Calculated properties

At the VASP (PBEsol with hybrid band edges) level, As-doped ZnTe (10^16.9 cm⁻³) grown at 600 °C with an anion share of 0.3 shows a common logarithm of the number of holes per cubic centimeter of 16.86, a log10(compensating charge concentration [cm^-3]) of 12.73 and a supersaturation of the dopant of -0.537 eV.